gas-phase dissociation Zr(NMe2)(OH)2 → Zr(NMe2)(OH) + OH by B2GP-PLYP-D3(BJ)//ωB97X-D3(BJ) (remark: not checked against measurements; a ground state's spin is unsure) -> dissociation energy at 0 K 5.79 eV
wurtzite GaN with Li on 4.17% of the cation sites and Si on 8.33% of the cation sites, stress-free, one quasi-random Ga42Si4Li2N48 cell by r²SCAN+rVV10 (remark: the same calculation in HSE06 missed its lab check) -> theoretical bandgap (counting any defect levels) 1.96 eV
HCl* on O-precovered Ir(111), 5.8 O nm⁻², periodic surface cell of 1.03 square nanometres by rev-vdW-DF2 (remark: an adsorbed state may be short-lived) -> nearest-neighbour Cl_ads–Ir_surf distance 2.59 angstrom, Cl-H bond length of the adsorbed species 1.31 angstrom
Al3Nb [I4/mmm, #139], V_Al-V_Nb divacancy, TiAl3 prototype, Pearson symbol tI8 by r²SCAN (remark: this method missed its lab check on diffusion in compounds; a lower path may exist; uses lower magnetic states in which it wasn't relaxed) -> migration barrier in the basal plane 2.74 eV, activation energy for diffusion in the basal plane (formation + migration), stoichiometric crystal at 300 °C 6.36 eV, migration barrier along c 3.65 eV, E_a of diffusion along [001], formation energy included, stoichiometric material at 300 °C 7.27 eV, diffusion barrier along [001] with the lowest metastable state along the pathway as the energy zero 3.36 eV
CH2N adsorbed on Mo(110) by optB88-vdW//rev-vdW-DF2 (remark: the same calculation in rev-vdW-DF2 missed its lab check) -> formation energy referenced to gas-phase CH4, NH3 and H2 -0.18 eV
gas-phase protolysis RuCp2 + HCOOH → Ru(HCOO)Cp + CpH by ωB97X-D3(BJ) -> activation entropy at 298 K and 1 bar relative to the separated reactants on the singlet surface -142.8 J/(mol K), vibrational zero-point component of Δ‡H on the singlet PES referenced to the separated reactants -4.3 kJ/mol
dissociation of adsorbed Rh(cyclo[CCHCHCHCH]) into Rh* and cyclo[CCHCHCHCH]* on Rh(211) by rev-vdW-DF2 (remark: this method puts whole depositions too far uphill) -> reaction energy for separately adsorbed reactants and products 0.07 eV
F-terminated TiN(111) (a full F monolayer on the sites of the next N layer), butanethiol adsorbed, 0.93 nm² periodic slab model by r²SCAN+rVV10 -> d(H_ads–F_surf), shortest 2.52 angstrom, total Bader charge of the adsorbed molecule 0.03 e
a-InGaZnO4 cooled at a rate of 270 × 10¹² K/s, H atom (neighbours Zn at 1.68 Å (which has 4 O), Zn at 1.70 Å (4 O); nearest O at 2.40 and 2.42 Å) at interstitial H (charge 0; as H on metal; nearest metals Zn at 1.7 Å, Zn at 1.7 Å, Zn at 2.6 Å, Zn at 2.7 Å and Zn at 3.0 Å) by HSE06 on r²SCAN geometries (remark: a learned potential made the glass; this form is never the stable one in HSE06) -> ¹H isotropic hyperfine coupling constant 637 MHz, A_min(¹H) (hyperfine principal value of smallest magnitude) 636 MHz, principal value of A(¹H) with the second-largest magnitude 636 MHz, principal value of A(¹H) with the largest magnitude 638 MHz
monoclinic (P21/c) ZrO2 with uncompensated vacancies on 3.12% of the O sites, stress-free, Zr32O62 cell by r²SCAN+rVV10 (remark: not checked against measurements) -> Hill average of the bulk modulus, K_H 160 GPa, Hill shear modulus, G_H 90 GPa
two-atom system of uncharged Na and Cs in free space, lowest-lying state found, central collision (b = 0), energy in the centre-of-mass frame by scalar-relativistic ωB97M-V (remark: not checked against measurements) -> r_min at 1000 eV 0.526 angstrom
solid Ru3(CO)10(NO)2, molecular crystal, space group P21/c, 4 formula units per primitive cell by rev-vdW-DF2 (remark: this method missed its lab check on differences between like compounds; the crystal wasn't fully relaxed; this functional's sublimation energies depend on the pseudopotentials) -> E_sub (no ZPE or thermal corrections) 104.5 kJ/mol, molar enthalpy of sublimation at T = 298 K, taken as the electronic sublimation energy minus 2RT 99.5 kJ/mol, E(unrelaxed isolated molecule) − E(crystal per molecule) 110.3 kJ/mol, molecular relaxation energy (gas-phase minimum minus isolated molecule at its crystal geometry) -5.8 kJ/mol
wurtzite-type AlN with calcium substituted on 4.17% and tin on 4.17% of the cation sites, fully relaxed, single Al44Ca2Sn2N48 SQS, single domain by r²SCAN+rVV10 (remark: this method missed its lab check) -> piezoelectric charge coefficient (d33) 6.1 pm/V, piezoelectric charge coefficient (d31) -2.5 pm/V, piezoelectric charge coefficient (d15) -3.2 pm/V, d33,f with in-plane substrate clamping, along c 4.47 pm/V
gas-phase reaction AlCl2(StBu) → AlCl2(SH) + Me2C=CH2 by ωB97M(2)//PBE0-D3(BJ) (remark: not checked against measurements) -> enthalpy of reaction at 298 K 73.2 kJ/mol
polar Pca2₁ Hf0.5Zr0.5O2 containing Be on 6.25% of cation sites together with compensating O-site vacancies on 3.12% of O sites, zero stress, one Hf15Zr15Be2O62 SQS supercell, coherent switching, oxygen moving across the cation planes, Pbcm pathway by HSE06 on r²SCAN+rVV10 geometries -> theoretical bandgap (at the transition state) 4.93 eV
Si dangling bond with three Si back-bonds in the near-interface region of Si(001) covered by SiO2, 0.7 Å into the Si from interface 2, total charge +1, reaction: Si-H + H in a bond of the channel → bare Si + H2 by HISS (remark: one path at one site in one model; an end point may not be fully relaxed; the same calculation in HSE06 missed its lab check) -> saddle-point energy measured from the separated neutral dangling bond, H2 in vacuum and a hole at the valence band maximum of silicon 0.34 eV, final-state energy relative to the isolated neutral dangling bond, gas-phase H2 and a hole at the Si VBM 0.01 eV